At the ωB97X-D3(BJ) level, gaseous TaCl4(NHtBu)⁻ (doublet, anion of: (tert-butylamido)tetrachlorotantalum) shows a widest Cl–Ta–N angle of 112 deg.
At the ωB97X-D3(BJ) level, gaseous TaCl5(py) (name: pentachloro(pyridine)tantalum) shows a widest Cl–Ta–N angle of 180 deg.
At the ωB97X-D3(BJ) level, gaseous Ta(NEt)Cl3⁻ (doublet, anion of: trichloro(ethylimido)tantalum) shows a widest Cl–Ta–N angle of 113 deg.